Simulation summary

| compound | space group | case | expt. | theory | result |
|---|---|---|---|---|---|
| Tl₂Ag₂GeTe₄ | Fmm2 | - | - | G0W0 with spin-orbit coupling | computed band-gap energy 0.60 eV |
| L10 iron palladium | - | - | - | DFT-r2SCAN | mean atomic volume 13.7 A^3/atom |
| InGa₂P₃ | Cc | (010) surface plane | - | r2SCAN+rVV10 | semilocal EA 3.61 eV; ionisation potential from a semi-local functional 5.40 eV |
| SbAsSe₃ | Pnma | - | - | r2SCAN+rVV10 | formation energy -0.20 eV per atom |
| Ba₃PdCd₃ | C2/m | (101̄) surface plane | - | DFT-r2SCAN | work function 2.53 eV |
| TbCrTeO₆ | P3̄1c | - | - | r2SCAN+rVV10 | ρ_calc 6.55 g/cm^3; energy relative to competing phases -5 meV atom⁻¹ |
| Ge₂Te₂S | Cmc2₁ | - | - | r2SCAN+rVV10 | net magnetic moment μ 0.00 Bohr magnetons per atom |
| Th3Pd2Si4 | C2/m | - | - | DFT-r2SCAN | G 67 GPa; Young's modulus (Y) 171 GPa |
| NaZnAs | P4/nmm | - | - | DFT-r2SCAN | mean atomic volume 20.2 A^3/atom |
| B2 FeCo | - | - | saturation moment per atom 2.5 μB (ordered CsCl type, 298 K, atomically ordered, approximate value) | OFR2 | net magnetic moment μ 2.30 Bohr magnetons per atom |
| TlAc₄Te₃ | I4/mmm | - | - | r2SCAN+rVV10 | formation energy -1.51 eV per atom |
| MnGe₅₃ | F4̄3m | - | - | DFT-r2SCAN | G 49 GPa; Young's modulus (Y) 118 GPa |
| La₄Rh₂Br₃ | P3̄m1 | - | - | optB86b-vdW | E_exfol 16.2 meV Å⁻² |
| MnRh₇Se₃₆Cl₂₄ | P1 | - | - | r2SCAN+rVV10 | G 9 GPa; Young's modulus (Y) 23 GPa |
| AgZn₃InS₅ | P1 | - | - | DFT-r2SCAN | formation energy -0.81 eV per atom |
| Ti₅Rh₆Al | Immm | (011) surface plane | - | DFT-r2SCAN | γ_surf 2.32 J/m2 |